When the (0 0 1) surface plane of monoclinic TiVSi4 (C2/m) (21.2-Å-thick slab) is calculated with GAM, the work function is 4.21 eV. We ran DFT-HSE06 on the (1 1 0) surface plane of orthorhombic TaIrSi (Pnma) (8.1-Å-thick slab) and found that its work function is 4.54 eV. When the (100) surface of Ti2IrSi2 (P4/mbm) (6.1 Å film) is calculated with N12, the work function is 3.96 eV. We ran DFT-r2SCAN on the (1 1 0) surface plane of cubic Sr2MgSn (Fm-3m) (8.5-Å-thick slab) (remark: doubtful) and found that its work function is 3.18 eV. When a thin (100)-oriented layer of ScZrIn (~8 Å thick, outermost In replaced by Pb) is calculated with DFT (LDA), the work function is 3.49 eV. We ran DFT-r2SCAN on the (11-20) surface plane of hexagonal Hf4ZnAlN2 (P-6m2) (6.4-Å-thick slab) and found that its work function is 3.22 eV. We ran MS0 on the (1 0 0) surface plane of tetragonal Ta2RuPt (I4/mmm) (6.1-Å-thick slab) and found that its work function is 4.67 eV. We ran HSE12s on the (1 1 0) surface plane of tetragonal CoPtCuAl5 (P4mm) (10.0-Å-thick slab) (remark: doubtful) and found that its work function is 4.67 eV. We ran DFT-HSE06 on the (11-20) surface of CoPdNi2 (P3m1) (7.7 Å film) (remark: doubtful: the run may have ended in a false, metastable or unconverged electronic or spin state) and found that its work function is 4.33 eV. We ran HSE12s on a (0001) film of NiCu2Al2 (about 10 Å thick (on the ordered crystal's own axes), with Mg for the outermost Al) (remark: doubtful) and found that its work function is 4.16 eV. When a (001) film of Ca4PtAu (about 11 Å thick (on the ordered crystal's own axes)) is calculated with DFT-PBEsol, the work function is 2.96 eV. We ran DFT-r2SCAN on a thin (100)-oriented layer of Ba6CaMg (t_film ≈ 10 Å, surface ∥ parent {110}_tet, Eu replacing the outermost Ca) (remark: doubtful: the cell isn't fully relaxed) and found that its work function is 2.44 eV. We ran r²SCAN+rVV10 on the (3 1 1) surface plane of cubic Pt3Al (Pm-3m) (5.8-Å-thick slab) (remark: doubtful: the cells may differ in a second way, such as a distortion that only some of them made, so their differences needn't come from the stated change) and found that its work function is 5.19 eV. We ran DFT-PBEsol on the (0 0 1) surface plane of orthorhombic Pd6Al5 (Immm) (12.9-Å-thick slab) and found that its work function is 4.82 eV. When the (1 1 0) surface plane of tetragonal LaYAgAl (P4mm) (5.0-Å-thick slab) is calculated with rev-vdW-DF2, the work function is 3.14 eV. We ran DFT-r2SCAN on the (10-11) surface plane of rhombohedral La2AuAl6Ge4 (R-3m) (11.0-Å-thick slab) and found that its work function is 3.45 eV. When a thin (010)-oriented layer of TiRu3Al2 (parent-cubic {110} orientation, thickness of about 13 Å, with replacement of the outermost aluminum by gallium) is calculated with DFT-PBEsol, the work function is 4.72 eV. When the (0 0 1) surface plane of monoclinic Mg3ZnAl (C2/m) (8.3-Å-thick slab) is calculated with DFT-r2SCAN, the work function is 3.91 eV. When the (11-20) surface plane of trigonal Y3AsS2 (P-3m1) (5.9-Å-thick slab) is calculated with r²SCAN+SOC, the work function is 2.85 eV. When the (10-10) surface plane of hexagonal Mg3RuRh2Sn3 (P-62m) (6.5-Å-thick slab) is calculated with DFT-PBEsol, the work function is 4.23 eV. We ran DFT-r2SCAN on the (0 1 0) surface plane of monoclinic Sr2AuCu (P2_1/m) (8.9-Å-thick slab) and found that its work function is 2.74 eV. We ran r²SCAN+D3(BJ) on a neutral P vacancy in a sheet of SiP (64-atom cell) and found that its work function is 5.31 eV. We ran DFT-PBEsol on the (11-20) surface of PdTe (R3m) (16.6 Å film) and found that its work function is 4.81 eV. When the (110) surface of ZnGaBi (F-43m) (18.6 Å film) is calculated with rev-vdW-DF2, the work function is 4.23 eV.